r2SCAN predicts that AgHfO(PO₄) (space group C2/c) has a vibrational free energy (50 K) of 76 meV/atom, a vibrational free energy (100 K) of 73 meV/atom, a vibrational free energy (200 K) of 60 meV/atom, a vibrational free energy (298 K) of 41 meV/atom, a vibrational free energy (600 K) of -53 meV/atom and a vibrational free energy (1000 K) of -231 meV/atom.
r2SCAN gives weberite-type calcium pyroantimonate a vibrational free energy (50 K) of 68 meV/atom, a vibrational free energy (100 K) of 67 meV/atom, a vibrational free energy (200 K) of 58 meV/atom, a vibrational free energy (298 K) of 42 meV/atom, a vibrational free energy (600 K) of -43 meV/atom and a vibrational free energy (1000 K) of -210 meV/atom.